First-principles data

Formula  System  Method  Remark  Result
interstitial C in a stack of amorphous Al2O3 between Ru(0001) electrodes  1.1 Å from the electrode's outer plane at interface 1, 10.5×10¹³ per cm²  DFT (r2SCAN)  one site in one model  Bader electron transfer from the defect to the electrode -0.61; nearest-neighbour distance of the C atom (C–Ru) 1.890 Å; Q_Bader(C) -0.68 e
N on O's site in a stack of amorphous HfO₂ between TiN(001) electrodes  interface #1, 4.5 Å from the electrode's outermost atomic layer, in amorphous HfO₂, CN = 3 (Hf), 8.6×10¹³/cm²  hybrid DFT (HSE06)  one site in one model; the defect moves or rebonds away from this site  Bader electron transfer from the defect to the electrode -0.39; nearest-neighbour distance of the N atom (N–Hf) 2.040 Å; Q_Bader(N) -1.74 e